First-principles data

Within PBEsol, InN$_3$ScY (Imm2, no. 44) is found to have a bulk modulus of 182 GPa.

TiW$_3$ (Fm$\bar{3}$m, no. 225) was studied in r²SCAN, where its density equals 15.77 g/cm³, its mean distance to the nearest neighbour equals 2.736 Å, its lattice constant a equals 6.320 Å and its mean distance from the Ti site to its 8 nearest neighbours equals 2.736 Å.

Within MACE-MPA-0+D3(BJ) (machine-learned potential), ordered Cd$_{0.25}$Zn$_{0.75}$O (R$\bar{3}$m, no. 166) is found to have a volume of 10.7 Å³/atom.

Within TASK, Mo$_2$S$_5$TeW (P3m1, no. 156) ((0001) biaxial strain, ε$_∥$ = +1%, ε$_⊥$ = 0) is found to have a calculated band gap of 0.00 eV.

Within MEAM (force field), wurtzite AlN (P63mc) (+2.25% shear strain between [0001] and [1-100]) is found to have an energy relative to the unstrained cell of 1.134 meV/atom and a shear stress of 1.544 GPa.

In3Al4P4As3 (R3m) (on the lattice of In3Al4P4Sb3) was studied in HSE06, where its calculated band gap equals 0.90 eV.

AlP (P42/mnm) (-3% biaxial strain in the (100) plane) was studied in evGW@r2SCAN, where its calculated band gap equals 2.86 eV. As measured, unstrained AlP (zincblende, F-43m) has a band gap of 2.43 eV (300 K, indirect).

N$_2$O$_3$Y$_4$ (C2/m, no. 12) was studied in DD-RSH-CAM, where its calculated smallest direct gap equals 3.969 eV.

Within PBEsol, ordered ZnS$_{0.5}$Te$_{0.5}$ (P3m1, no. 156) ((11$\bar{2}$0) in-plane biaxial strain of +2.4%) is found to have an energy relative to the unstrained cell of 9.217 meV/atom and a mean in-plane stress, positive in tension of 2.558 GPa.

Within HSE03, Au$_2$GeHgTe$_4$ (I$\bar{4}$2m, no. 121) (at the lattice parameters of Au$_2$HgSiTe$_4$) is found to have a calculated band gap of 0.00 eV.

Te$_2$V (P$\bar{6}$m2, no. 187) was studied in optB88-vdW+U, where its net magnetic moment equals 0.43 μB/atom.

zircon-type LuO$_4$V was studied in r²SCAN, where its elastic constant C44 equals 49.99 GPa, its highest zone-centre vibration of the computed cell equals 923.1 cm⁻¹, its Poisson's ratio (Hill average) equals 0.333, its longitudinal speed of sound in a polycrystal equals 6.033 km/s, its transverse speed of sound in a polycrystal equals 3.016 km/s and its elastic Debye temperature equals 430.2 K.

TaNbW2C3 (R3m) was studied in PBEsol, where its density of states within about 0.2 eV of the Fermi level equals 0.427 states/eV per atom, its shear modulus (Hill average) equals 154.2 GPa, its Young's modulus (Hill average) equals 397.6 GPa, its elastic constant C11 equals 539.1 GPa, its elastic constant C12 equals 163.5 GPa and its elastic constant C13 equals 227.2 GPa.

CMgN$_2$ (R$\bar{3}$m, no. 166) (at a pressure of 16 GPa) was studied in GLLB-SC (remark: doubtful: the differences between the cells may be largely numerical noise or rounding), where its hole mass (harmonic mean over directions) equals 1.519 m_e.

Within PBEsol, AgK$_2$O$_4$Sb (I$\bar{4}$, no. 82) ((001) in-plane biaxial strain of +1%) (remark: without LO-TO splitting) is found to have a highest zone-center phonon frequency of 658 cm-1.

Within r²SCAN, ordered In$_{0.5}$Ga$_{0.5}$Se (I4/mcm, no. 140) (at the lattice parameters of InGaTe$_2$) is found to have a calculated band gap of 0.52 eV.

Within HSE06, NaAlO2 (I-42d) is found to have a volume of 12.2 Å³/atom.

FeTi$_4$ (I4/m, no. 87) was studied in PET-OMat-S (machine-learned potential) (remark: without LO-TO splitting), where its highest zone-center phonon frequency equals 276 cm-1.

Ag$_2$CdSSiTe$_3$ (Cm, no. 8) was studied in PBEsol, where its elastic Debye temperature equals 180.4 K.

Ta2TiN3 (Cm) was studied in PBEsol, where its formation energy equals -1.42 eV/atom.

Within PBEsol, BeCaF$_4$ (I4$_1$/a, no. 88) (remark: doubtful) is found to have a hole mass (harmonic mean over directions) of 5.786 m_e.

Within PBEsol, AgAl$_5$ (P$\bar{3}$m1, no. 164) is found to have a resistivity times mean free path, ρλ (along c) of 8.812 10⁻¹⁶ Ω m².

PPdSc (F$\bar{4}$3m, no. 216) was studied in LDA, where its hole mass (harmonic mean over directions) equals 0.258 m_e, its shear modulus (Hill average) equals 46.85 GPa, its Young's modulus (Hill average) equals 126.5 GPa, its elastic constant C11 equals 177.2 GPa and its elastic constant C12 equals 122.3 GPa.

Within PBEsol, MgCd4Se4S (P1) (remark: doubtful) is found to have a static dielectric constant of 10.0.